compound; space group; system; theory; remark; result
NbBSe; No. 166; point defect V_B^0, relative to the pure elements, supercell of 24 atoms; rev-vdW-DF2; -; E_f 2.39 eV
HfZrN2O; I4mm; -; DFT (PBEsol); doubtful: it relaxed to a cell whose proportions differ from the given one's by over 8%; energy of mixing ΔE_mix (reference states: Zr2N2O and Hf2N2O, both in space group I4/mmm) 1.168 meV atom⁻¹
IrRuCaSi2; No. 119; (100) surface plane, slab thickness = 4.1 Å; hybrid DFT (HSE06); doubtful; electron work function 4.26 eV
BaO (barium oxide); -; thin film exposing the (10-10) face, approx. thickness 8 Å, Sr instead of the outermost Ba; SCAN+rVV10; -; computed min. direct gap 2.176 eV
GaIn4P4As; No. 44; (100) surface plane, slab thickness = 6.2 Å; DFT (PBEsol); -; computed bandgap energy 0.26 eV
ZrNb2MoS8; P3m1; neutral Mo-on-Nb antisite (site 2 of 2), 36-atom cell; r²SCAN+rVV10; -; spin polarisation near the Fermi level -17.69 %
Hf2ZrNi2Si3; C2/m; Ag substituting for Ni (site 1 of 2), 1 in 12; r²SCAN+rVV10; -; energy of substitution 1.95 eV
Ge8SSe6Te; P1; Cl substituting for Se (site 3 of 6), 1 in 12; DFT (PBEsol); -; "lattice parameter a 3.907 Å; b 7.094 Å; c lattice constant 13.60 Å; mean dopant–neighbour distance over the 6 closest atoms 2.932 Å; lattice volume change on a per-atom basis 0.306 %"